Calculated properties

Crystal & Symmetry & Case & Method & Remark & Result \\
\hline
gaseous CuCl(py) & - & name: chloro(pyridine)copper & binary-encounter-Bethe (BEB) theory on Hartree-Fock orbitals with an ωB97M-V threshold & not checked against measurements; its ionization threshold is unsure; Hartree-Fock's electronic state may differ from DFT's & total electron-impact ionization cross section at 10 eV 0.472 Å²; total electron-impact ionization cross section at 12 eV 1.40 Å²; total electron-impact ionization cross section at 15 eV 3.15 Å²; total electron-impact ionization cross section at 20 eV 6.19 Å²; total electron-impact ionization cross section at 30 eV 11.2 Å²; total electron-impact ionization cross section at 50 eV 16.0 Å² \\
bare Mo(110) & - & reaction SiH3(NiPr2) → SiH2(NiPr2)* + H* (SiH3(NiPr2) = (diisopropylamino)silane) at a full inhibitor layer of aniline (bound by aniline → C6H6N* + ½ H2; 2.6 per nm²), 1.54 nm² cell, gas at 10 Pa & transition-state theory on optB88-vdW//r²SCAN+rVV10 & not checked against measurements; a product has no bond to the surface, and might desorb; other bonds change too; with estimated vibrations & log10 of the reverse rate constant in s⁻¹ (250 °C) -6.7 \\
gas-phase dissociative ionization e⁻ + Te(OH)(OMe) → Te(OH) + OCH3⁺ (rearranged) + 2 e⁻ & - & - & PBE0-D3(BJ)//ωB97X-D3(BJ) & not checked against measurements & thermochemical threshold energy at 0 K 9.57 eV \\
bare RuAl(110) & - & surface Ru atom (bonded to H, 6 Al and 4 Ru; level with the adsorbate-free surface's top heavy atom) beside reacted SiH2I2 (split into SiH (on Ru), H (on Ru), I (on Ru) and I (on Al and Ru)), coverage 1.00 per nm² & PBEsol ΔSCF on r²SCAN+rVV10 geometries & its lab check passed, but had no case like this; other products may be lower & core-level Ru 3d5/2 binding-energy shift (relative to the substrate's own line) -0.09 eV \\
indium arsenide (InAs) & #216 & phosphorus on an arsenic site at a coherent twin boundary (CTB) on (111), rotation twin, q = 0 & r2SCAN & not checked against measurements & segregation energy (on the site nearest the fault plane, negative if bound) 0.002 eV; segregation energy (on the lowest site near the fault, negative if bound) -0.001 eV; change in the fault energy per 1% of sites (estimated for a dilute random solution) 0.0 mJ/m² \\
gaseous Rh(C5Me5)(CO) & - & name: carbonyl(pentamethylcyclopentadienyl)rhodium & ωB97M-V//ωB97X-D3(BJ) & a ground state's spin is unsure & change in the cation's energy on relaxing from the neutral's geometry -0.28 eV; change in the anion's energy on relaxing from the neutral's geometry -0.33 eV \\
the reaction Ti(N(CH3)2)3Cp(g) + 1/2 [Al(N(CH3)2)3]2(g) + 15/2 H2(g) → TiAl(s) + 3 HN(CH3)2(g) + 3 CH3NCH2(g) + 5 CH4(g) & - & - & rev-vdW-DF2 & this method missed its lab check, putting depositions too far uphill & electronic reaction energy 0.78 eV; reaction free energy with each gas at 1 bar (200 °C) -0.86 eV; reaction free energy with each gas at 1 bar (300 °C) -1.37 eV; reaction free energy with each gas at 1 bar (400 °C) -1.85 eV \\
substitutional N at the O site in a-InGaZnO with In:Ga:Zn = 2:3:1 & - & - & HSE06 (relaxed in HSE06) & a learned potential made the glass; not checked against measurements, and a related check on crystals missed & standard deviation over sites of the effective correlation energy U 0.61 eV \\
initially clean Ru(0001) after adsorption of 5.3 Br atoms per nm² & - & simulation cell with a 0.76 nm² cross-section parallel to the surface & rev-vdW-DF2//r²SCAN+rVV10 & r2SCAN+rVV10 missed its lab check on level shifts & work function 4.65 eV; change in work function from the unmodified surface -0.59 eV \\
wurtzite GaN with Mg on 16.7% of the cation sites and Ge on 16.7% of the cation sites & - & stress-free, one quasi-random Ga32Mg8Ge8N48 cell & PBEsol & not checked against measurements & lattice constant a 3.204 Å; lattice constant c 5.197 Å \\
dissociation step *CH$_{2}$CCH → *CH$_{2}$C + *CH on the (100) facet of TiN terminated by both N and Ti & - & - & harmonic transition-state theory on rev-vdW-DF2 & this method missed its lab check on barriers & log10 of the forward rate constant in s⁻¹ (200 °C) -8.4; log10 of the forward rate constant in s⁻¹ (300 °C) -5.0; log10 of the forward rate constant in s⁻¹ (400 °C) -2.5; log10 of the backward rate constant in s⁻¹ (300 °C, per site at unit coverages) 9.6 \\
CHOH* → HCO* + H* on Ir(111) & - & - & optB88-vdW//rev-vdW-DF2 & the same calculation in rev-vdW-DF2 missed its lab check & activation barrier from the adsorbed reactant 0.40 eV \\
the gas-phase ion-pair formation e⁻ + IrCp(C2Me2) → Ir(C2Me2)⁺ + Cp⁻ + e⁻ & - & C2Me2: 2-butyne & B2GP-PLYP-D3(BJ)//ωB97X-D3(BJ) & not checked against measurements; a ground state's spin is unsure & thermochemical threshold energy at 0 K 9.99 eV \\
an O vacancy near the interface of amorphous SiO2 on amorphous InGaZnO4 & - & 6.3 Å into the amorphous InGaZnO4 from interface 2, total charge +1, reaction: H in the O vacancy → the vacancy + H on a nearby anion & HISS + transition-state theory with a kT/h prefactor & one path at one site in one model; not checked against measurements & log10 of the zero-point-corrected forward rate per second (at 125 °C) -6.7; log10 of the zero-point-corrected forward rate per second (at 400 °C) 1.5; log10 of the zero-point-corrected reverse rate per second (at 125 °C) 3.5; log10 of the zero-point-corrected reverse rate per second (at 400 °C) 7.6 \\
aqueous-phase H$_{2}$F$_{3}$⁻ attack cleaving the B–O linkage of a B(OH)$_{2}$-OSi(OH)$_{3}$ cluster representing borosilicate glass & - & 3 added explicit waters, c(etchant) = 1 mol/L, along the associative path & ωB97M-V/SMD//B3LYP-D4 & this method missed its lab check; the change with temperature is unreliable & Gibbs energy barrier at 80 °C (largest rise from the reactants or any minimum reached first) 46.8 kJ/mol; log10 of the Eyring rate per bond in s⁻¹ (80 °C, 1 mol/L of etchant) 5.9 \\
reaction Mo(PF$_{3}$)$_{6}$(g) + 2 SiH$_{2}$I$_{2}$(g) → MoSi$_{2}$(s) + 6 PF$_{3}$(g) + 4 HI(g) & - & - & r²SCAN+rVV10//rev-vdW-DF2 & this method missed its lab check, putting depositions too far uphill & electronic reaction energy 5.34 eV; reaction free energy with each gas at 1 bar (200 °C) -0.25 eV; reaction free energy with each gas at 1 bar (300 °C) -1.28 eV; reaction free energy with each gas at 1 bar (400 °C) -2.31 eV \\